Crystal, Space group, Functional, Remark, Average electron effective mass [m0]
BeCdSe2 (beryllium cadmium selenide), Pmc21, HSE, -, 0.17
Li2TeBr6, R-3, r2SCAN+rVV10, doubtful, 1.23
AgZn2AlTe4 (silver zinc aluminum telluride), I-42m, GGA-PBEsol, -, 0.09
In2Sb2S3Se3, R3m, r²SCAN, -, 0.27
RbTlBa2Br6, R3, LAK, -, 1.14
Zn2SnSeS3, Cm, GGA-PBEsol, -, 0.19
BTeF, Amm2, r2SCAN+D3(BJ), -, 0.53
Cs5RbCl2Br4, C2/m, HSE12, -, 0.39
Li3BiS4 (lithium bismuth sulfide), I-42m, WC, doubtful, 0.64
Sr2YAlAg2Se6, Cm, r²SCAN, -, 0.46
In2Al5P3As4, R3m, LDA, -, 0.36
HgSiSbH, P3m1, r2SCAN+rVV10, -, 0.31